Simulation summary

compound & space group & system & functional & remark & result & expt. \\
\hline
K$_2$SeF$_2$Cl$_4$ & I4/mmm, tetragonal & - & WC & doubtful: it includes the strain energy of another functional's geometry & formation energy -1.52 eV atom⁻¹ & - \\
FeCoPd$_2$ & P3m1, trigonal & - & v2-sregTM & - & net magnetic moment μ 1.32 Bohr magnetons per atom & - \\
BaAgCu$_2$ & R$\bar{3}$m, rhombohedral & - & r2SCAN+SOC & - & mean density of states in a window of roughly ±0.2 eV centred on E$_F$ 0.409 states/eV per atom; average Fermi velocity 5.583 10⁵ m/s & - \\
NaMoGa$_2$F$_6$ & Fm$\bar{3}$m, cubic & - & HSE06 & - & volume per atom 15.6 Å³ per atom & - \\
Fe2CoNi & P4/mmm & on the lattice of Fe2NiPt & PBEsol & - & B$_0$ 113 GPa & - \\
ScBiO3 & C2/m & - & HSE06 & - & calculated bandgap energy 3.37 eV & - \\
CoNiGa2 & Pm & - & r2SCAN & - & reflectivity at 589 nm 41.88 %; refractive index n (λ = 589 nm) 2.729; optical constant k at λ = 589 nm 2.209; refractive index n (λ = 193 nm) 1.668; optical constant k at λ = 193 nm 2.752 & - \\
LiCN & Pnma, orthorhombic & - & DD-r2SCANH & - & calculated bandgap energy 10.41 eV & - \\
C$_2$H$_8$N$_4$O$_3$ & P2$_1$/c, monoclinic & at 0.5 GPa & r2SCAN+D3(BJ) & - & lowest optical phonon frequency at Γ (imaginary shown as negative) 53.83 cm-1 & - \\
CrB$_2$ & R$\bar{3}$m, rhombohedral & +1.2% biaxial strain in the (10-10) plane & OFR2 & - & mean density of states in a window of roughly ±0.2 eV centred on E$_F$ 0.407 states/eV per atom; E$_{strained}$ − E$_{unstrained}$ 4.740 meV per atom; mean biaxial stress (tension positive) 8.178 GPa & - \\
Hf$_5$Os$_4$Co & P4/mmm, tetragonal & +1.5% biaxial strain in the (001) plane & PBEsol & doubtful & E$_{strained}$ − E$_{unstrained}$ 10.21 meV per atom & - \\
CaPdAg & Imma, orthorhombic & - & SevenNet-0 (machine-learned potential) & - & volume per atom 20.4 Å³ per atom & - \\
SrSn$_3$Ti$_4$O$_{12}$ & Amm2, orthorhombic & at 12 GPa & r2SCAN & doubtful & conduction-band effective mass 0.93 m_0 & - \\
Ga$_2$Sb$_2$Se$_3$Te$_3$ & Imm2, orthorhombic & - & HSE06 & - & mean density of states in a window of roughly ±0.2 eV centred on E$_F$ 0.329 states/eV per atom & - \\
InBi & P4/nmm & -1% uniaxial strain along [110] & r2SCAN-L & doubtful: the k-mesh, or the interpolation on it, may be too coarse & mean density of states in a window of roughly ±0.2 eV centred on E$_F$ 0.264 states/eV per atom; average Fermi velocity 6.031 10⁵ m/s & - \\
B$_6$NP$_5$ & Pmm2, orthorhombic & -1.5% biaxial strain in the (001) plane & r2SCAN & - & directionally averaged hole effective mass (harmonic mean) 0.276 m_0; median optical excitation energy 6.751 eV; E$_{strained}$ − E$_{unstrained}$ 6.885 meV per atom; mean biaxial stress (tension positive) -6.846 GPa & - \\
TiAl$_2$ & I4$_1$/amd, tetragonal & +1% biaxial strain in the (001) plane & r2SCAN & - & a-axis lattice constant 3.987 Å; cell parameter along the c axis 24.03 Å; crystallographic density D$_x$ 3.541 g cm⁻³; mean distance to the closest neighbouring atom 2.732 Å; shortest Ti–neighbor distance in the first coordination shell 2.735 Å; largest Ti–ligand distance in the first coordination shell 3.013 Å & unstrained TiAl2 (HfGa2 type, I41/amd): a = 3.976, c = 24.36 Å; unstrained TiAl2 (I41/amd): density = 3.512 g/cm³ (X-ray density) \\
FeRuGa & P2$_1$/m, monoclinic & - & HSE06 & - & mean density of states in a window of roughly ±0.4 eV centred on E$_F$ 0.452 states/eV per atom; spin polarization P close to the Fermi level -22.95 %; largest local spin magnetic moment μ$_{spin}$ 3.162 μB & - \\
Ti$_2$Ru$_7$ & Fmmm, orthorhombic & - & OFR2 & - & mean density of states in a window of roughly ±0.2 eV centred on E$_F$ 1.268 states/eV per atom & - \\
GeSbTe3 & P21/m & +1.5% shear strain between [010] and [100] & r2SCAN+rVV10 & - & mean distance to the closest neighbouring atom 2.875 Å; shortest Ge–neighbor distance in the first coordination shell 2.762 Å; largest Ge–ligand distance in the first coordination shell 3.145 Å & - \\
WPt$_2$S$_3$Se$_3$ & Cm, monoclinic & - & rev-vdW-DF2 & - & formation energy -0.36 eV atom⁻¹ & - \\
TiMo$_2$S$_6$ & Cm, monoclinic & -1% biaxial strain in the (100) plane & r2SCAN+D3(BJ) & - & a-axis lattice constant 12.21 Å; lattice parameter b 3.182 Å; cell parameter along the c axis 9.472 Å; crystallographic density D$_x$ 4.466 g cm⁻³; mean distance to the closest neighbouring atom 2.390 Å; shortest Mo–neighbor distance in the first coordination shell 2.375 Å & - \\
Ag$_2$HfCl$_6$ & R$\bar{3}$, rhombohedral & - & GW (G₀W₀@r2SCAN) & - & calculated bandgap energy 5.22 eV & - \\
La2Nb2SiO9 & C2/m & - & HSE06 & - & calculated bandgap energy 1.08 eV & - \\
Sc$_9$Al$_3$N$_2$ & P$\bar{3}$m1, trigonal & at 16 GPa & PBEsol & - & calculated bandgap energy 0.00 eV & - \\
B$_2$Sb$_3$N$_4$P & I$\bar{4}$m2, tetragonal & - & LAK & - & mean density of states in a window of roughly ±0.2 eV centred on E$_F$ 0.352 states/eV per atom & - \\
Sc$_2$TlSe & R3m, rhombohedral & - & PBEsol & - & formation energy -0.98 eV atom⁻¹ & - \\
ScCrO4 & I41/amd & spins ferromagnetic & HSE06 & - & largest local spin magnetic moment μ$_{spin}$ 1.001 μB & - \\
cubic Laves phase NpIr$_2$ & - & - & LDA & - & net magnetic moment μ 1.05 Bohr magnetons per atom & - \\
C$_{12}$H$_8$O$_2$S & C2/c, monoclinic & at 1.5 GPa & SCC-DFTB+LJ (tight binding) & - & calculated minimum vertical band gap 3.503 eV & - \\
Ca$_2$MgAsN & P4/mmm, tetragonal & - & PBEsol & - & lowest optical phonon frequency at Γ (imaginary shown as negative) 56.98 cm-1 & - \\
TiReAs$_2$ & Pmc2$_1$, orthorhombic & - & r2SCAN & - & volume per atom 16.2 Å³ per atom & - \\